Relaxed structures from a DFT study of Se on N's site at the threading mixed (a+c) dislocation in GaN (P63mc)

They can include metastable forms and reference structures, such as a clean host or a free molecule. Learned potentials proposed many of the starting structures, and made any amorphous part.

The defect in the dipole's cell (Ga336N335Se, charge +1), relaxed in r2SCAN:
672
Lattice="19.2073 -19.3712 2.4399 18.9034 19.3712 -3.2153 0 0 10.3674" pbc="T T T"
N 16.946 12 -1.866
N 21.708 9.215 -1.782
N 20.162 12.017 -1.757
N 23.342 12.027 -1.79
N 15.472 14.849 -1.815
N 18.72 14.782 -1.659
Ga 13.66 10.17 -1.551
N 21.92 14.771 -1.634
Ga 28.052 7.446 -1.504
Ga 26.476 10.169 -1.361
N 20.628 17.543 -1.433
N 17.451 17.58 -1.447
Ga 16.864 10.126 -1.269
Ga 15.324 12.957 -1.32
Ga 21.757 7.334 -1.158
Ga 24.929 7.416 -1.183
Ga 20.069 10.158 -1.222
Ga 23.338 10.182 -1.248
Ga 24.955 12.933 -1.18
Ga 26.626 4.71 -1.121
Ga 18.529 7.341 -1.127
Ga 18.554 12.919 -1.125
Ga 21.773 12.925 -1.079
Ga 17.142 15.713 -1.005
Ga 20.327 4.585 -0.906
Ga 23.518 4.62 -0.93
Ga 20.355 15.685 -0.94
Ga 28.592 2.086 -0.79
Ga 25.466 1.895 -0.69
Ga 19.081 18.46 -0.716
Ga 35.334 0.985 -0.632
Ga 32.203 1.269 -0.618
Ga 19.14 1.802 -0.622
Ga 22.304 1.847 -0.627
Ga 30.315 -0.507 -0.485
N 32.565 4.786 -0.376
Ga 21.061 -0.942 -0.292
Ga 24.224 -0.902 -0.316
Ga 27.366 -0.817 -0.33
N 7.081 4.642 -0.28
Ga 12.853 0.537 -0.125
Ga 34.17 3.79 -0.118
N 10.356 4.575 -0.11
N 8.861 7.396 -0.062
Ga 26.215 -3.638 0.028
Ga 9.885 0.846 0.032
Ga 3.568 0.927 0.05
Ga 6.734 0.919 0.039
N 31.309 -4.388 0.117
N 10.517 10.209 0.098
Ga 29.489 -3.552 0.247
N 12.117 7.324 0.221
Ga 16.795 -3.807 0.318
Ga 5.444 3.699 0.263
Ga 8.654 3.666 0.332
N 29.555 4.796 0.269
N 13.722 4.406 0.407
N 27.983 7.469 0.436
N 13.709 10.185 0.42
Ga 7.209 6.47 0.454
Ga 11.928 3.573 0.561
Ga 10.424 6.413 0.641
N 15.325 7.284 0.594
N 26.424 10.189 0.582
N 15.362 12.976 0.648
Ga 31.265 -6.284 0.725
N 12.205 -4.771 0.726
Ga 31.193 4.076 0.713
N 16.897 10.13 0.695
N 20.07 10.161 0.733
N 23.322 10.192 0.699
Ga 15.402 -6.591 0.834
N 26.595 4.688 0.821
N 18.564 7.334 0.838
N 21.759 7.328 0.797
N 24.892 7.42 0.764
N 18.558 12.929 0.834
N 24.907 12.955 0.768
N 10.647 -7.436 0.885
N 17.124 4.503 0.928
Ga 29.614 6.601 0.885
Ga 12.068 9.207 0.866
N 21.748 12.926 0.878
N 33.481 -1.651 0.994
N 23.526 4.606 1.019
Ga 13.665 6.286 1.02
Ga 21.712 9.227 1.047
N 17.122 15.737 0.955
N 20.322 15.708 1.017
Ga 13.851 -9.27 1.072
N 20.358 4.565 1.053
Ga 28.04 9.273 1.06
Ga 13.678 12.063 1.07
N 7.555 -7.384 1.239
Ga 13.85 -4.064 1.186
Ga 33.117 -3.529 1.239
N 28.647 2.006 1.16
Ga 15.252 9.176 1.186
N 19.041 18.498 1.237
Ga 12.283 -6.582 1.335
N 9.229 -4.662 1.267
N 35.355 1.035 1.326
N 32.235 1.344 1.32
N 19.169 1.766 1.336
N 22.335 1.82 1.33
N 25.5 1.861 1.267
Ga 26.513 6.528 1.322
Ga 24.898 9.257 1.334
Ga 16.913 11.994 1.349
N 30.295 -0.529 1.439
N 16.014 1.635 1.353
Ga 28.2 3.833 1.41
Ga 16.939 6.395 1.408
Ga 18.486 9.208 1.393
Ga 23.352 12.006 1.429
Ga 15.437 14.81 1.395
Ga 10.706 -9.238 1.501
N 6.163 -4.595 1.497
Ga 20.185 6.433 1.54
Ga 23.374 6.461 1.509
Ga 20.139 11.991 1.458
N 11.203 -1.983 1.563
N 24.249 -0.935 1.638
N 27.381 -0.862 1.619
Ga 15.591 3.506 1.581
Ga 18.692 14.767 1.556
Ga 21.901 14.76 1.595
N 8.061 -1.842 1.682
N 14.766 -1.368 1.704
N 17.906 -1.069 1.723
N 21.086 -0.978 1.665
Ga 35.138 -0.847 1.737
Ga 18.796 3.632 1.74
Ga 25.148 3.716 1.682
Ga 9.175 -6.498 1.78
Ga 10.837 -3.821 1.849
N 4.895 -1.825 1.758
N 12.835 0.569 1.804
Ga 21.997 3.678 1.772
N 34.144 3.87 1.815
Ga 17.425 17.548 1.777
Ga 20.6 17.524 1.794
N 23.037 -3.72 1.947
Ga 32.113 -0.577 1.881
N 19.877 -3.759 2.021
N 26.246 -3.679 1.989
N 3.594 0.947 2.004
N 6.758 0.944 1.993
N 9.9 0.886 1.983
Ga 23.976 0.936 2.05
Ga 27.163 1.024 1.99
Ga 30.36 1.476 2.028
N 23.07 -14.723 2.122
Ga 7.775 -3.698 2.133
Ga 17.668 0.815 2.104
Ga 20.807 0.893 2.08
Ga 33.848 2.018 2.125
N 19.9 -14.718 2.19
N 21.625 -6.493 2.19
N 24.818 -6.462 2.173
N 29.517 -3.563 2.195
Ga 14.656 0.573 2.25
N 5.47 3.722 2.22
N 21.631 -11.98 2.27
N 24.828 -11.969 2.252
N 23.27 -9.227 2.261
N 26.486 -9.198 2.32
N 28.056 -6.399 2.325
N 16.774 -3.889 2.254
Ga 4.631 -3.68 2.253
N 8.687 3.701 2.295
N 16.783 -14.652 2.383
N 18.475 -11.968 2.431
N 20.095 -9.249 2.359
N 18.476 -6.543 2.373
Ga 19.557 -1.896 2.44
Ga 22.721 -1.851 2.387
Ga 25.888 -1.798 2.384
Ga 29.056 -1.668 2.361
Ga 12.881 -1.402 2.406
Ga 9.71 -0.998 2.384
Ga 6.522 -0.924 2.45
N 7.232 6.488 2.414
Ga 19.606 -18.443 2.522
Ga 16.392 -2.044 2.533
Ga 3.346 -0.915 2.487
N 11.963 3.598 2.52
N 31.07 3.754 2.528
N 16.94 -9.258 2.619
N 10.46 6.43 2.608
Ga 21.476 -15.679 2.723
N 31.333 -6.287 2.702
Ga 21.495 -4.63 2.691
Ga 24.673 -4.589 2.67
Ga 11.567 1.7 2.716
Ga 8.387 1.821 2.725
Ga 2.044 1.852 2.731
Ga 5.213 1.855 2.71
Ga 18.337 -15.671 2.836
N 15.335 -11.935 2.752
Ga 23.239 -7.374 2.845
N 15.343 -6.562 2.772
Ga 27.93 -4.497 2.799
N 29.552 6.533 2.824
N 12.099 9.198 2.837
Ga 20.063 -12.917 2.941
Ga 23.223 -12.906 2.853
Ga 21.698 -10.155 2.938
Ga 24.873 -10.126 2.912
Ga 26.441 -7.328 2.902
Ga 18.391 -4.69 2.859
Ga 7.099 4.616 2.942
Ga 32.675 4.683 2.871
Ga 28.079 -10.113 3.037
N 13.792 -9.239 3.011
Ga 20.091 -7.414 2.952
N 13.732 -3.779 3.003
N 13.725 6.295 2.997
N 28.013 9.236 2.999
N 13.703 12.072 3.044
Ga 18.555 -10.164 3.118
Ga 29.672 -7.271 3.139
Ga 10.358 4.532 3.103
Ga 16.941 -12.883 3.178
N 12.204 -11.894 3.202
Ga 16.972 -7.443 3.235
N 33.106 -3.525 3.194
Ga 8.846 7.381 3.154
N 15.261 9.168 3.157
N 12.22 -6.525 3.274
Ga 15.321 -4.724 3.329
Ga 31.346 -4.416 3.35
N 28.104 3.74 3.348
N 26.455 6.485 3.265
N 24.928 9.241 3.29
Ga 10.474 10.198 3.311
N 16.93 12.008 3.319
Ga 15.419 -10.144 3.448
N 10.647 -9.204 3.441
N 16.967 6.375 3.374
Ga 12.069 7.3 3.43
N 18.437 9.204 3.367
Se 21.699 9.212 3.385
N 20.12 12.052 3.427
N 23.381 12.068 3.39
N 15.468 14.855 3.368
N 15.526 3.514 3.519
Ga 29.708 4.738 3.514
N 20.142 6.348 3.51
N 23.379 6.374 3.474
N 18.709 14.814 3.519
N 21.918 14.775 3.55
Ga 13.834 -12.802 3.597
N 25.097 3.646 3.629
Ga 13.743 4.411 3.639
Ga 13.641 10.172 3.631
Ga 13.846 -7.445 3.671
N 9.114 -6.458 3.724
N 35.104 -0.806 3.689
N 18.734 3.575 3.7
N 21.946 3.631 3.729
Ga 28.059 7.441 3.68
N 17.446 17.593 3.736
N 10.741 -3.737 3.784
N 32.082 -0.561 3.816
Ga 15.275 7.285 3.803
Ga 26.537 10.17 3.81
N 20.628 17.547 3.75
Ga 12.277 -10.108 3.87
Ga 16.802 10.129 3.905
Ga 15.311 12.964 3.864
Ga 12.357 -4.724 3.972
N 20.75 0.841 4.034
N 23.911 0.882 4.006
N 27.097 0.961 3.95
N 30.292 1.359 3.966
Ga 18.528 7.341 4.048
Ga 24.927 7.417 3.989
Ga 24.99 12.982 3.999
Ga 10.72 -7.413 4.128
N 7.708 -3.652 4.077
N 17.613 0.762 4.053
N 33.839 2.099 4.073
Ga 17.064 4.542 4.14
Ga 26.631 4.707 4.062
Ga 23.599 10.331 4.121
Ga 21.771 12.927 4.098
Ga 18.519 12.973 4.053
N 4.579 -3.649 4.205
Ga 33.463 -1.719 4.215
N 14.617 0.543 4.183
Ga 21.766 7.042 4.23
Ga 19.801 10.309 4.156
Ga 17.132 15.731 4.181
Ga 20.354 15.692 4.245
N 22.669 -1.902 4.341
N 25.839 -1.854 4.338
N 28.982 -1.761 4.316
N 12.826 -1.328 4.341
N 9.651 -0.948 4.343
Ga 20.297 4.525 4.276
Ga 23.544 4.572 4.253
N 19.505 -1.952 4.395
N 3.296 -0.878 4.441
N 6.464 -0.881 4.406
Ga 28.594 2.085 4.394
N 19.629 -18.415 4.477
Ga 7.592 -7.376 4.478
Ga 9.262 -4.683 4.51
N 16.386 -2.126 4.483
Ga 25.473 1.884 4.496
Ga 19.08 18.464 4.468
N 21.445 -4.67 4.643
N 24.645 -4.623 4.629
Ga 35.334 0.984 4.551
Ga 32.203 1.269 4.565
Ga 15.988 1.699 4.576
Ga 19.131 1.783 4.565
Ga 22.302 1.833 4.559
N 21.494 -15.658 4.676
Ga 6.16 -4.604 4.725
Ga 30.316 -0.508 4.698
N 11.505 1.784 4.674
N 1.997 1.891 4.684
N 5.169 1.893 4.665
N 8.347 1.867 4.682
N 18.343 -15.639 4.785
N 23.233 -12.891 4.806
N 23.22 -7.39 4.8
N 18.314 -4.748 4.803
N 27.921 -4.547 4.77
Ga 11.151 -2.069 4.796
N 32.564 4.785 4.807
N 20.057 -12.901 4.89
N 21.684 -10.152 4.889
N 24.88 -10.123 4.869
N 20.047 -7.433 4.898
N 26.447 -7.344 4.865
Ga 8.031 -1.873 4.908
Ga 14.735 -1.29 4.941
Ga 17.882 -1.017 4.947
Ga 21.06 -0.947 4.893
Ga 24.224 -0.906 4.868
Ga 27.368 -0.82 4.854
N 7.08 4.642 4.904
N 28.103 -10.113 5.002
Ga 4.867 -1.844 4.987
N 16.912 -12.86 5.118
N 18.521 -10.163 5.062
N 29.709 -7.287 5.112
Ga 12.852 0.536 5.059
Ga 34.169 3.79 5.066
N 10.355 4.575 5.074
N 8.86 7.397 5.121
Ga 18.092 -17.501 5.24
N 16.903 -7.474 5.178
Ga 23.012 -3.689 5.175
Ga 26.215 -3.639 5.211
Ga 9.885 0.845 5.215
Ga 3.568 0.926 5.233
Ga 6.733 0.918 5.223
N 15.202 -4.817 5.266
N 31.306 -4.387 5.3
Ga 19.864 -3.723 5.255
N 10.517 10.21 5.283
Ga 19.954 -14.754 5.424
Ga 23.106 -14.75 5.352
N 15.364 -10.162 5.388
Ga 21.625 -6.468 5.423
Ga 24.8 -6.435 5.4
Ga 29.487 -3.551 5.43
Ga 5.444 3.699 5.447
N 12.116 7.325 5.405
N 13.767 -12.845 5.536
Ga 21.661 -11.991 5.503
Ga 24.837 -11.977 5.478
Ga 23.275 -9.218 5.492
Ga 26.469 -9.192 5.543
Ga 28.017 -6.378 5.544
Ga 16.795 -3.809 5.502
Ga 8.654 3.666 5.516
N 29.555 4.797 5.453
Ga 16.859 -14.705 5.624
Ga 20.122 -9.241 5.597
N 13.77 -7.481 5.61
Ga 18.499 -6.516 5.614
N 13.72 4.406 5.59
Ga 7.208 6.47 5.638
N 27.985 7.471 5.62
N 13.708 10.186 5.605
Ga 18.528 -11.987 5.671
Ga 11.926 3.573 5.745
N 12.22 -10.14 5.808
Ga 10.423 6.413 5.825
N 15.321 7.285 5.777
N 26.422 10.188 5.757
N 15.362 12.977 5.832
Ga 16.99 -9.269 5.861
Ga 31.26 -6.282 5.908
N 12.208 -4.769 5.909
Ga 31.193 4.075 5.899
N 24.895 7.414 5.931
N 16.894 10.13 5.873
N 24.911 12.963 5.947
Ga 15.405 -11.974 5.994
Ga 15.404 -6.591 6.017
N 26.595 4.685 6.004
N 18.558 7.328 6.007
N 23.321 10.192 6.016
N 18.555 12.938 6.012
N 21.75 12.937 6.046
N 10.655 -7.435 6.068
N 17.123 4.5 6.111
Ga 29.615 6.602 6.07
N 21.76 7.327 6.123
Ga 12.068 9.206 6.052
N 20.068 10.162 6.056
N 17.121 15.741 6.141
N 33.48 -1.648 6.178
N 20.352 4.556 6.233
N 23.53 4.597 6.201
Ga 13.663 6.286 6.204
N 20.32 15.712 6.202
Ga 13.857 -9.27 6.256
N 28.647 2.005 6.344
Ga 28.039 9.274 6.251
Ga 13.679 12.063 6.255
Ga 12.281 -11.936 6.445
N 7.57 -7.377 6.424
Ga 13.853 -4.062 6.37
Ga 33.111 -3.525 6.423
Ga 15.25 9.176 6.378
N 19.04 18.5 6.421
Ga 12.289 -6.58 6.518
N 9.233 -4.657 6.45
N 35.353 1.041 6.51
N 32.233 1.347 6.504
N 16.014 1.633 6.536
N 19.167 1.762 6.523
N 22.334 1.817 6.515
N 25.501 1.859 6.454
Ga 26.517 6.525 6.502
Ga 16.914 11.993 6.535
N 30.294 -0.529 6.623
Ga 28.201 3.833 6.594
Ga 16.933 6.391 6.589
Ga 18.457 9.184 6.611
Ga 21.713 9.226 6.612
Ga 24.924 9.234 6.552
Ga 23.351 12.042 6.644
Ga 15.436 14.81 6.58
Ga 10.727 -9.237 6.684
N 6.174 -4.564 6.674
N 11.204 -1.98 6.746
Ga 23.41 6.444 6.728
Ga 20.144 12.028 6.67
Ga 18.689 14.769 6.748
N 21.085 -0.979 6.849
N 24.248 -0.937 6.822
N 27.381 -0.862 6.803
Ga 15.593 3.503 6.767
Ga 20.15 6.413 6.752
Ga 21.901 14.767 6.778
N 4.894 -1.82 6.942
N 8.064 -1.833 6.865
N 14.765 -1.369 6.888
N 17.905 -1.071 6.908
Ga 35.135 -0.839 6.922
Ga 18.796 3.627 6.933
Ga 25.15 3.712 6.874
Ga 9.189 -6.492 6.965
Ga 10.841 -3.818 7.033
N 12.836 0.57 6.988
Ga 21.997 3.676 6.957
N 34.142 3.873 6.999
Ga 20.599 17.526 6.978
Ga 17.424 17.55 6.962
N 23.036 -3.721 7.131
Ga 32.112 -0.575 7.065
N 18.044 -17.452 7.193
N 19.877 -3.76 7.205
N 26.245 -3.679 7.173
N 6.758 0.946 7.177
N 9.901 0.889 7.167
Ga 23.975 0.935 7.234
N 3.593 0.95 7.188
Ga 27.164 1.023 7.176
Ga 30.358 1.474 7.211
N 23.07 -14.724 7.306
Ga 7.785 -3.684 7.318
Ga 17.667 0.812 7.289
Ga 20.807 0.891 7.265
Ga 33.846 2.022 7.309
N 19.9 -14.719 7.373
N 24.828 -11.969 7.436
N 23.27 -9.227 7.445
N 21.625 -6.493 7.374
N 24.818 -6.463 7.357
N 16.773 -3.89 7.438
Ga 4.631 -3.673 7.437
N 29.516 -3.563 7.378
Ga 14.656 0.572 7.434
N 5.47 3.723 7.404
N 21.631 -11.981 7.453
N 20.095 -9.249 7.543
N 26.485 -9.198 7.504
N 28.056 -6.399 7.509
Ga 29.056 -1.669 7.546
N 8.687 3.702 7.479
N 16.782 -14.653 7.567
N 18.475 -11.968 7.615
N 18.476 -6.544 7.557
Ga 19.557 -1.897 7.625
Ga 22.721 -1.852 7.571
Ga 25.888 -1.799 7.568
Ga 12.882 -1.4 7.59
Ga 9.713 -0.994 7.569
Ga 6.522 -0.92 7.634
N 7.232 6.489 7.598
Ga 19.606 -18.444 7.705
Ga 16.391 -2.045 7.717
Ga 3.345 -0.911 7.671
N 11.964 3.6 7.704
N 31.067 3.758 7.714
N 16.939 -9.258 7.803
N 10.462 6.431 7.792
Ga 21.476 -15.68 7.906
N 15.335 -11.935 7.936
N 31.333 -6.287 7.886
Ga 21.495 -4.63 7.875
Ga 24.673 -4.589 7.854
Ga 11.568 1.702 7.9
Ga 8.387 1.822 7.909
Ga 2.044 1.854 7.915
Ga 5.213 1.857 7.894
Ga 18.337 -15.671 8.02
Ga 23.223 -12.907 8.036
Ga 23.239 -7.375 8.029
N 15.342 -6.563 7.956
Ga 18.391 -4.691 8.043
Ga 27.93 -4.497 7.983
N 29.548 6.537 8.008
N 12.109 9.199 8.023
Ga 20.063 -12.918 8.125
Ga 21.698 -10.155 8.122
Ga 24.873 -10.126 8.096
Ga 20.091 -7.414 8.135
Ga 26.441 -7.328 8.086
Ga 7.099 4.616 8.126
Ga 32.673 4.686 8.056
Ga 28.079 -10.113 8.221
N 13.791 -9.239 8.196
N 13.732 -3.779 8.188
N 13.729 6.296 8.181
N 27.981 9.243 8.19
N 13.71 12.071 8.229
Ga 18.555 -10.164 8.302
Ga 29.672 -7.27 8.323
Ga 10.359 4.533 8.287
Ga 8.847 7.381 8.338
N 15.292 9.172 8.348
Ga 16.941 -12.883 8.362
N 12.204 -11.894 8.385
Ga 16.971 -7.443 8.419
N 33.106 -3.524 8.378
N 26.453 6.485 8.447
N 12.22 -6.524 8.457
Ga 15.321 -4.726 8.514
Ga 31.347 -4.416 8.535
N 28.099 3.741 8.532
N 24.882 9.222 8.48
Ga 10.48 10.197 8.495
Ga 15.418 -10.144 8.632
N 10.646 -9.203 8.626
N 16.969 6.376 8.557
Ga 12.072 7.3 8.615
N 18.49 9.184 8.554
N 15.532 3.515 8.706
Ga 29.703 4.741 8.698
N 20.152 6.403 8.692
N 23.364 6.426 8.659
Ga 13.833 -12.802 8.78
N 25.078 3.668 8.819
Ga 13.749 4.413 8.824
Ga 13.845 -7.445 8.855
N 9.113 -6.458 8.908
N 35.103 -0.804 8.874
N 18.758 3.606 8.89
N 21.946 3.646 8.91
N 10.741 -3.736 8.967
N 32.082 -0.56 9
Ga 15.282 7.288 8.988
Ga 12.276 -10.108 9.056
N 27.092 0.967 9.135
N 30.29 1.36 9.15
Ga 12.356 -4.725 9.156
N 17.62 0.775 9.238
N 20.755 0.849 9.218
N 23.91 0.886 9.189
Ga 10.719 -7.412 9.314
N 7.71 -3.65 9.263
N 33.839 2.1 9.257
Ga 17.073 4.545 9.324
N 4.581 -3.646 9.389
Ga 33.462 -1.719 9.399
N 14.619 0.544 9.366
N 22.67 -1.9 9.525
N 25.838 -1.853 9.522
N 28.98 -1.76 9.499
N 12.827 -1.327 9.525
N 9.652 -0.946 9.528
N 19.507 -1.948 9.579
N 3.296 -0.877 9.625
N 6.465 -0.879 9.589
N 19.629 -18.412 9.661
Ga 7.591 -7.378 9.664
Ga 9.262 -4.683 9.695
N 16.389 -2.122 9.667
N 21.446 -4.669 9.827
N 24.645 -4.622 9.813
Ga 15.99 1.702 9.76
N 5.169 1.894 9.849
N 21.494 -15.656 9.859
Ga 6.163 -4.602 9.918
N 11.506 1.784 9.858
N 1.997 1.892 9.868
N 8.348 1.868 9.866
N 18.343 -15.637 9.969
N 23.233 -12.89 9.99
N 23.22 -7.389 9.983
N 26.448 -7.343 10.049
N 18.315 -4.746 9.987
N 27.922 -4.547 9.954
Ga 11.152 -2.069 9.98
N 20.056 -12.9 10.074
N 21.684 -10.152 10.073
N 24.881 -10.123 10.053
N 20.047 -7.433 10.082
Ga 8.031 -1.872 10.094
Ga 14.736 -1.289 10.125
Ga 17.885 -1.011 10.129
N 18.519 -10.162 10.246
N 28.106 -10.113 10.186
Ga 4.868 -1.842 10.171
N 16.911 -12.859 10.302
N 29.712 -7.288 10.296
Ga 18.091 -17.498 10.424
N 16.902 -7.473 10.362
Ga 19.864 -3.721 10.438
Ga 23.013 -3.687 10.359
Ga 23.106 -14.749 10.536
N 15.202 -4.817 10.451
Ga 19.953 -14.752 10.608
N 15.36 -10.16 10.573
Ga 21.625 -6.467 10.606
Ga 24.801 -6.435 10.584
N 13.764 -12.842 10.719
Ga 21.661 -11.991 10.687
Ga 24.838 -11.977 10.662
Ga 23.276 -9.217 10.675
Ga 26.471 -9.192 10.727
Ga 28.019 -6.378 10.728
Ga 16.858 -14.704 10.808
Ga 20.122 -9.241 10.78
N 13.767 -7.481 10.795
Ga 18.498 -6.515 10.798
Ga 18.528 -11.986 10.855
N 12.208 -10.138 10.994
Ga 16.988 -9.269 11.045
Ga 15.403 -11.973 11.178
Ga 12.277 -11.934 11.629
N 18.044 -17.451 12.377
